| Crystal | Symmetry | Case | Method | Remark | Result |
|---|---|---|---|---|---|
| rhombohedral As$_3$In$_4$P | R3m | uniaxial strain ε = -2.4% along [11-20] | r2SCAN meta-GGA | - | total energy per atom referenced to zero strain 4.294 meV/atom; uniaxial stress (tension positive) -2.067 GPa |
| orthorhombic Br$_3$Cs$_2$I$_3$Sn$_2$ | Pmmm | under biaxial strain of +1.5% in the (001) plane | MACE-MPA-0+D3(BJ) (machine-learned potential) | - | total energy per atom referenced to zero strain 3.067 meV/atom; average in-plane stress (tensile positive) 0.729 GPa |
| monoclinic Fe$_3$Mn | P2/m | sheared by +1.12% between the [001] and [010] axes | MEAM (force field) | - | total energy per atom referenced to zero strain 0.463 meV/atom; shear stress component 1.117 GPa |
| antifluorite sodium selenide | Fm-3m | uniaxial strain ε = -1% along [001] | GGA-PBE | - | total energy per atom referenced to zero strain 0.430 meV/atom; uniaxial stress (tension positive) -0.381 GPa |
| KFeSe2 | C2/c | +2% biaxial strain in the (001) plane | SevenNet-l3i5 (machine-learned potential) | - | total energy per atom referenced to zero strain 1.834 meV/atom; average in-plane stress (tensile positive) 0.506 GPa |
| orthorhombic Ca$_3$Si$_8$Sr | C222 | uniaxial [010] strain of -3.6%, laterally clamped | PET-OMat-S (machine-learned potential) | - | total energy per atom referenced to zero strain 16.30 meV/atom; uniaxial stress (tension positive) -7.067 GPa |
| tetragonal CdCl$_6$Cs$_2$Pb | P4/mmm | under biaxial strain of +1% in the (001) plane | PET-MAD-S 1.6+D3(BJ) (machine-learned potential) | - | total energy per atom referenced to zero strain 1.250 meV/atom; average in-plane stress (tensile positive) 0.601 GPa |
| Hf4CoIr3Sb4 | P-43m | -1.5% uniaxial strain along [111] | MACE-MPA-0 (machine-learned potential) | - | total energy per atom referenced to zero strain 2.494 meV/atom; uniaxial stress (tension positive) -2.583 GPa |
| orthorhombic Al$_2$As$_3$In$_4$P$_3$ | Pmm2 | -3% biaxial strain parallel to (001), zero out-of-plane strain | GGA-PBEsol | - | total energy per atom referenced to zero strain 22.56 meV/atom; average in-plane stress (tensile positive) -5.134 GPa |
| rhombohedral CdS$_5$Zn$_4$ | R3m | under biaxial strain of +1.2% in the (0001) plane | Stillinger-Weber (force field) | - | total energy per atom referenced to zero strain 2.439 meV/atom; average in-plane stress (tensile positive) 1.624 GPa |
| Nb5C2N3 | R-3m | -1% biaxial strain in the (10-10) plane | PET-MAD-S 1.6 (machine-learned potential) | - | total energy per atom referenced to zero strain 2.074 meV/atom; average in-plane stress (tensile positive) -3.125 GPa |
| MgZnO2 | R3m | +3% biaxial strain in the (0001) plane | PET-OMat-S+D3(BJ) (machine-learned potential) | - | total energy per atom referenced to zero strain 15.87 meV/atom; average in-plane stress (tensile positive) 6.993 GPa |
| PtNiGe2 | Pmc21 | +3.6% biaxial strain in the (001) plane, other dimensions held | MACE-MPA-0 (machine-learned potential) | - | total energy per atom referenced to zero strain 27.40 meV/atom; average in-plane stress (tensile positive) 7.055 GPa |
| monoclinic GeO$_8$Si$_3$ | C2 | under biaxial strain of -1% in the (100) plane | PET-OMat-S+D3(BJ) (machine-learned potential) | - | total energy per atom referenced to zero strain 0.405 meV/atom; average in-plane stress (tensile positive) -0.470 GPa |
| cubic Ag$_2$Cu$_3$Se$_4$ | P-43m | +1.6% biaxial strain parallel to (001), zero out-of-plane strain | GGA-PBEsol | - | total energy per atom referenced to zero strain 4.644 meV/atom; average in-plane stress (tensile positive) 2.198 GPa |
| CdZnS2 | P-4m2 | +1.5% biaxial strain in the (001) plane | GGA-PBEsol | - | total energy per atom referenced to zero strain 1.873 meV/atom; average in-plane stress (tensile positive) 0.996 GPa |
| monoclinic CNNb$_2$ | Pm | under biaxial strain of -2% in the (100) plane | CHGNet 0.3.0 (machine-learned potential) | - | total energy per atom referenced to zero strain 5.830 meV/atom; average in-plane stress (tensile positive) -4.348 GPa |
| WMoSe2Te2 | P-6m2 | +2.4% biaxial strain in the (0001) plane, other dimensions held | r2SCAN+rVV10 | doubtful: it includes the strain energy of another functional's geometry | total energy per atom referenced to zero strain -3.009 meV/atom |
| rhombohedral CdSe$_2$Zn | R3m | under biaxial strain of -1% in the (0001) plane | PET-OMAD-S+D3(BJ) (machine-learned potential) | - | total energy per atom referenced to zero strain 1.521 meV/atom; average in-plane stress (tensile positive) -1.010 GPa |
| tetragonal CoMnNi$_6$ | P4/mmm | under biaxial strain of +1.6% in the (001) plane | AM05 | doubtful: it includes the strain energy of another functional's geometry | total energy per atom referenced to zero strain 5.969 meV/atom |
| monoclinic silver(II) oxide | - | +1.6% biaxial strain parallel to (001), zero out-of-plane strain | WC | doubtful | total energy per atom referenced to zero strain 4.932 meV/atom; average in-plane stress (tensile positive) 3.657 GPa |
| CdHgSeTe | Pmm2 | -3% biaxial strain in the (001) plane, other dimensions held | r2SCAN+rVV10 | - | total energy per atom referenced to zero strain 19.75 meV/atom; average in-plane stress (tensile positive) -3.500 GPa |
| Mn3Ir | P63/mmc | +1.6% biaxial strain in the (11-20) plane, other dimensions held | PET-OMAD-S (machine-learned potential) | - | total energy per atom referenced to zero strain 11.96 meV/atom; average in-plane stress (tensile positive) 10.27 GPa |
| SrPd2As2 | I4/mmm | +2% biaxial strain in the (001) plane | PET-OMat-S (machine-learned potential) | - | total energy per atom referenced to zero strain 4.977 meV/atom; average in-plane stress (tensile positive) 1.872 GPa |